When cubic AuAs₂ in Pa-3, No. 205 is calculated with DFT (r2SCAN), the plasma frequency is 5.07 eV, the Fermi velocity vF (rms) is 7.05 ×10⁵ m/s and the electrical resistivity times electron MFP is 14.1 ×10⁻¹⁶ Ω m².

We ran r2SCAN+U on monoclinic SrGa₂UBr₈ in P2/m, No. 10 and found that its me* is 30.00 m₀.